Q: What does PBEsol give for tetragonal CuNiCo2 (P4mm, No. 99)?
A: The lowest optical-branch frequency at the BZ center (negative for an imaginary mode) is 151.9 cm⁻¹.

Q: What does PET-OMat-S (machine-learned potential) give for monoclinic Co3FeV2 (C2, No. 5)?
A: The lowest optical-branch frequency at the BZ center (negative for an imaginary mode) is 100.2 cm⁻¹.

Q: What does MACE-MPA-0 (machine-learned potential) give for GdPdSn (P-62m)?
A: The lowest optical-branch frequency at the BZ center (negative for an imaginary mode) is 75.53 cm⁻¹.

Q: What does MACE-MPA-0 (machine-learned potential) give for orthorhombic GaCoLaSi (Cmcm, No. 63)?
A: The lowest optical-branch frequency at the BZ center (negative for an imaginary mode) is -68.22 cm⁻¹.

Task: estimate the MACE-MPA-0 (machine-learned potential) result for cubic PbPdTi (F-43m, No. 216).
Answer: lowest optical-branch frequency at the BZ center (negative for an imaginary mode) 121.2 cm⁻¹

Task: estimate the PET-MAD-S 1.6 (machine-learned potential) result for tetragonal SnAg2BeS4 (I-42m, No. 121).
Answer: lowest optical-branch frequency at the BZ center (negative for an imaginary mode) 51.69 cm⁻¹

Q: What does SevenNet-l3i5 (machine-learned potential) give for orthorhombic Ti3SiC (Cmcm, No. 63)?
A: The lowest optical-branch frequency at the BZ center (negative for an imaginary mode) is 148.9 cm⁻¹.

Task: estimate the PBEsol result for AlB2-type TaB2 (P6/mmm, No. 191) (+1.2% [11-20] uniaxial strain).
Answer: lowest optical-branch frequency at the BZ center (negative for an imaginary mode) 395.8 cm⁻¹